Simulation summary

[DFT (r2SCAN)] AlLa3C in Pm-3m, -1.5% biaxial strain in the (001) plane (remark: doubtful: the k-mesh, or the interpolation on it, may be too coarse): electronic DOS in a window of about ±0.2 eV centered on the Fermi energy = 0.634 states/eV per atom
[DFT (LDA)] ZnNiSb in F-43m: electronic DOS in a window of about ±0.2 eV centered on the Fermi energy = 0.352 states/eV per atom, ⟨vF⟩ = 8.945 10⁵ m/s
[LAK] CoLa2O4 in I4/mmm, +2% biaxial strain in the (001) plane: electronic DOS in a window of about ±0.2 eV centered on the Fermi energy = 0.097 states/eV per atom, spin polarization P close to the Fermi level = -27.55 %, largest atomic spin magnetic moment = 2.400 μ_B; vs lab value: unstrained CoLa2O4 (phase not stated): ordered moment = 2.9 μB (single crystal, for Co, same in both magnetic phases, not corrected for zero-point reduction, neutron diffraction)
[BLYP] Ti3NbSi2Ge2 in Pmmm: electronic DOS in a window of about ±0.2 eV centered on the Fermi energy = 0.625 states/eV per atom